compound & symmetry & case & method & result \\
\hline
InZrY & P6₃/mmc & in the unit cell of ScZrIn & DFT-r2SCAN & ⟨dNN⟩ 2.965 Å; average nearest-neighbor distance at the 11-coordinate Y site 3.147 Å \\
Mg₂Cu₃Ni & P3̄m1 & - & PET-OMat-S (machine-learned potential) & cell volume per atom 14 A^3/atom \\